[DD-r²SCAN] silicon (Si), tantalum in an interstitial position, most stable geometry for each charge state (remark: the spin is unsure): ε(+1/+2) − Ev = 0.23 eV, dε(+2/+1)/dP, referenced to the VBM = -15 meV/GPa, linear pressure coefficient of E_CBM − ε(+2/+1) = -2 meV/GPa; vs experiment: Si (Fd-3m): defect level above the valence band 0.24 eV (for Ta, double donor, interstitial)
[LDA + Landauer transport] fcc Cu(111) / 1 atomic plane of hcp Ru(0001) / fcc Cu(111) junction, listed from the bottom up, coherent, strained by up to 6.5%, close-packed rows parallel, the two leads aligned (remark: the same calculation in r2SCAN missed its lab check on sharp joins of pure metals; an idealized interface; its magnetic state is unsure): specific resistance, ↑ spin channel only = 0.693 fΩ m², spin-resolved specific resistance (spin down) = 0.693 fΩ m²
[r²SCAN ΔSCF on r²SCAN+rVV10 geometries] (101) surface of α-cristobalite SiO2 with a single-silanol density of 4.9 nm⁻², C atom (bonded to H and 2 C; one of 4 alike) of intact adsorbed ScCp3, 0.61 nm⁻² coverage (remark: not checked against measurements; partly dissociated, with a bond stretched by over 18%): core-level C 1s binding-energy shift (relative to C bonded to H, 2 C and Sc in gaseous ScCp3) = -1.16 eV, initial-state part of the C 1s shift (relative to C bonded to H, 2 C and Sc in gaseous ScCp3) = -0.60 eV, final-state (screening) part of the C 1s shift (relative to C bonded to H, 2 C and Sc in gaseous ScCp3) = -0.56 eV
[PBEsol] zinc-blende GaAs [F-43m], interstitial N, charge -1 (remark: from a small supercell, whose images affect the defect strongly; rough, as it relaxed to another structure than r2SCAN's; that move may be an artifact of one k-point; rough, as its distortion may be an artifact of one k-point): dNN(N–As) = 1.86 Å, N–As stretching force constant for the nearest As atom = 16.2 eV/Å², dNN(N–Ga) = 1.89 Å, N–Ga stretching force constant for the nearest Ga atom = 13.3 eV/Å², N–Ga distance to the 2nd nearest Ga atom = 1.92 Å, k_stretch(N–Ga) for the 2nd closest Ga atom to N = 12.6 eV/Å²
[B2GP-PLYP-D3(BJ)//ωB97X-D3(BJ)] gaseous Y(OMe)3, name: trimethoxoyttrium (remark: not checked against measurements): vertical IE = 9.09 eV, adiabatic ionization energy = 8.77 eV, E(neutral) − E(anion) with both at the neutral equilibrium geometry = 0.22 eV, electron affinity E(optimized neutral) − E(optimized anion) = 0.42 eV, vertical detachment energy (VDE) of the anion = 0.63 eV
[HSE06 on r²SCAN geometries] amorphous ternary oxide containing indium and zinc in a mole ratio of 1 to 2, In atom (bonded to 5 O; 2.62 Å from the defect) at an O vacancy (charge +2; the missing O was bonded to 3 In and 2 Zn; nearest metals Zn at 2.2 Å, In at 2.4 Å, In at 2.4 Å, Zn at 2.4 Å and In at 2.6 Å) (remark: such values missed their lab check, which had only other elements; a learned potential made the glass): ¹¹⁵In quadrupolar coupling constant C_Q = 226 MHz
[r²SCAN+rVV10] hydroxylated bixbyite Y2O3(111), OH_br density = 3.1 nm⁻² (br = bridging), reaction O-H* + MoO2Cl2 → O-MoO2Cl* + HCl (first ligand exchange), surface supercell of 1.94 nm² (remark: not checked against measurements): adsorption energy before reaction, E(adsorbed) − E(separated) = -3.02 eV, energy of reaction between isolated reactants and isolated products = -1.12 eV, reaction energy at the most stable site found, from separated reactants to separated products = -1.41 eV, energy of reaction from isolated reactants to adsorbed products, before any product desorbs = -1.55 eV, desorption energy of the gaseous product = 0.43 eV
[harmonic transition-state theory on rev-vdW-DF2] surface dissociation step CH3C(O)CC(CH3)O* + * → CH3CCC(CH3)O* + O* on Al/Rh-terminated RhAl(110) (remark: this method missed its lab check on barriers): log10 of the forward rate constant in s⁻¹ at 200 °C = 5.1, log10 of the forward rate constant in s⁻¹ at 300 °C = 6.3, log10 of the forward rate constant in s⁻¹ at 400 °C = 7.2, log10 of the reverse rate constant in s⁻¹ at 300 °C, per site at unit coverages = 3.7
[RPBE//r²SCAN+rVV10] AlN(0001) 2×2 (N adatoms, H-covered), reaction Ga(CH3)3(g) + H* → Ga(CH3)2* + CH4(g) (exchange with a surface group; the molecule's C atom bonds to the surface group's H atom, and the rest of the molecule stays on the surface) at a surface N adatom, surface supercell of 1.00 nm² (remark: not checked against measurements; a higher saddle may lie on the way): activation energy with respect to the adsorbed reactant = 1.49 eV, transition state energy with respect to the isolated reactants = 1.45 eV, ΔE‡_rev (adsorbed products) = 1.85 eV
[rev-vdW-DF2//r²SCAN+rVV10] clean Rh(111) surface, butanethiol adsorbed, supercell area of 0.99 nm² (remark: this method missed its lab check on desorption; its electronic state is in doubt; r2SCAN+rVV10's magnetism here may be an artefact): molecular adsorption energy (negative if bound) = -1.65 eV
[LAK on r²SCAN geometries] amorphous ternary oxide containing gallium and zinc in a mole ratio of 1 to 1, Zn atom (bonded to 5 O; 3.25 Å from the defect) at an O vacancy holding one H (charge -1; as H on metal; the missing O was bonded to 2 Ga and 2 Zn; nearest metals Zn at 1.9 Å, Ga at 2.1 Å, Ga at 2.1 Å, Zn at 2.2 Å and Zn at 3.2 Å) (remark: such values missed their lab check; a learned potential made the glass; metals trap two of the electrons, and in HSE06 such forms are almost never as stable as charge +1): QCC C_Q for Zn-67 = -15.9 MHz
[r²SCAN] β-Ga2O3 (C2/m) with F on 2.78% of the O sites (1.6×10²¹ cm⁻³), periodic array of neutral dopants, site beside 3 Ga (1 of them tetrahedral), at the undoped r2SCAN lattice, site symmetry m (remark: not checked against measurements; another form is close in energy, and other methods may prefer it): spin–orbit coupling (SOC) contribution to the Fermi level position above the conduction band bottom for rigid-band filling of the pure host to the same electron density = 0.000 eV
[HSE06] alpha-quartz GeO2 [P3121], vacancy of Ge next to interstitial H, in its lowest form at each charge (remark: not checked against measurements): ε(-1/0) − Ev = 3.05 eV, dε(0/-1)/dP, referenced to the VBM = -10 meV/GPa, linear pressure coefficient of E_CBM − ε(0/-1) = 66 meV/GPa
[CCSD(T)//ωB97X-D3(BJ)] gas-phase HfF2(NH3) fragmenting into HfF(NH3) and atomic fluorine (remark: not checked against measurements; the spin-orbit correction may lower a closed shell slightly too much): bond strength (BDE, 0 K) = 6.79 eV
[CCSD(T)//ωB97X-D3(BJ)] Br⁻ formation from gaseous NBr2 by electron-induced ion-pair dissociation, leaving NBr⁺ (remark: not checked against measurements): thermochemical reaction threshold ΔE(0 K) = 8.61 eV
[RPBE] Ni_Si at the NiSi2(111)/3C-SiC(111) coincidence interface with Si termination on both sides, antisite areal density 1/1.13 nm⁻², 9:13 coincidence-site supercell, twisted by 13.9°, with 2.9% and 2.9% strain on SiC (remark: the same calculation in r2SCAN missed its lab check; an idealized interface, with no sites tried inside the SiC; the conductor would break within itself first): negative of the Rice–Wang embrittling potency for an antisite atom on the NiSi2 fracture surface = -0.18 eV
[r²SCAN + defect scattering theory] Pt₂Al₃ [P3̄m1], Cl substituting for Pt in an off-center position (remark: not checked against measurements): Tr(Δρ0)/(3c) (c → 0) = 35.0 μΩ cm per at.%, specific residual resistivity along the a axis (dilute limit) = 27.5 μΩ cm per at.%, specific residual resistivity along the c axis (dilute limit) = 49.9 μΩ cm per at.%
[LAK on r²SCAN geometries] amorphous In-Ga-Zn-O (In:Ga:Zn = 4:1:1), O atom (bonded to 2 In, 1 Ga and 1 Zn; 3.34 Å from the defect) at interstitial H (charge -1; as a hydroxyl; nearest metals Zn at 2.3 Å, In at 2.5 Å, In at 2.6 Å, In at 2.6 Å and In at 2.8 Å) (remark: such values missed their lab check; a learned potential made the glass; it may ionize in a larger cell; metals trap two of the electrons, and in HSE06 such forms are almost never as stable as charge +1): ¹⁷O QCC (C_Q) = -2.07 MHz
[r²SCAN] low-density non-crystalline InGaZnO4 (mass density 5.53 g/cm³), O atom (bonded to 2 In and 1 Ga; 3.24 Å from the defect) at an O vacancy holding one H (charge +1; as H on metal; the missing O was bonded to 2 In and 1 Ga; nearest metals In at 2.1 Å, In at 2.2 Å, Ga at 2.9 Å, Zn at 3.8 Å and Zn at 4.1 Å) (remark: not checked against measurements; a learned potential made the glass; without the cell's charged background, about 0.2 eV higher per unit of positive charge; with the core hole its sign may differ): O 1s binding energy shift without final-state effects, relative to the O average in the defect-free film = -0.28 eV, O 1s binding energy shift without final-state effects, relative to the same atom in the absence of the defect = 0.00 eV
[ωB97M-V//ωB97X-D3(BJ)] the gas-phase dissociative electron attachment e⁻ + As(SiH3)3 → As(SiH3)2⁻ + SiH3 (remark: not checked against measurements): thermochemical reaction threshold ΔE(0 K) = 0.73 eV
[r²SCAN] indium arsenide (InAs) [F-43m], O replacing As at the coherent twin interface with (111) twin plane, rotation-type twin, total supercell charge +1 (remark: not checked against measurements): dopant segregation energy at the site closest to the fault plane, taken from the side of the polar fault with the lower dopant energy, negative values meaning segregation is favored = -0.045 eV
[transition-state theory on optB88-vdW//r²SCAN+rVV10] bare C54-TiSi2(001), reaction HfCpCl3 → Hf(C5H5)Cl2* + Cl* (HfCpCl3 = trichloro(cyclopentadienyl)hafnium), 1.57 nm² cell, gas at 10 Pa (remark: r2SCAN+rVV10 missed its lab check on sticking probabilities; an upper limit; includes a rearrangement of the surface; no saddle was found; other bonds change too; the slab has a lower form): lg(r_net / s⁻¹) per site, competing pathways excluded, T = 150 °C = 4.1, lg(r_net / s⁻¹) per site, competing pathways excluded, T = 250 °C = 4.1, lg(r_net / s⁻¹) per site, competing pathways excluded, T = 350 °C = 4.1, lg(r_net / s⁻¹) per site, competing pathways excluded, T = 450 °C = 4.0
[PBEsol on r²SCAN+rVV10 geometries] rutile-structured TiO2 with Ti-site co-substitution of 2 Zn and 4 Ta per 12-f.u. supercell, lowest arrangement found, stress-free, space group Cmm2, the ideal rutile cell's axes a ≤ b (remark: not checked against measurements): average Born effective charge of Zn along the a axis = 2.48 e, mean Born effective charge Z*bb of Zn = 2.48 e, mean cc component of the Born effective charge tensor of Zn = 2.79 e, average Born effective charge of O along the a axis = -2.95 e, mean Born effective charge Z*bb of O = -2.95 e, mean cc component of the Born effective charge tensor of O = -3.16 e
[RPBE//rev-vdW-DF2] adlayer of dmbd on Ru(0001), 1.59 nm² cell, dmbd: 2,3-dimethylbutadiene (remark: not checked against measurements): ΔE_ads per adsorbate (mean, 0.6 nm^-2, negative = exothermic) = -0.62 eV, ΔE_ads per adsorbate (mean, 1.3 nm^-2, negative = exothermic) = -0.56 eV, ΔE_ads per adsorbate (mean, 1.9 nm^-2, negative = exothermic) = -0.47 eV, ΔE_ads per adsorbate (mean, 2.5 nm^-2, negative = exothermic) = -0.23 eV